1. (101)-oriented BaZnSe<sub>2</sub> surface (P4<sub>2</sub>/m), 12.8-Å-thick slab: EV93 electron affinity 2.81 eV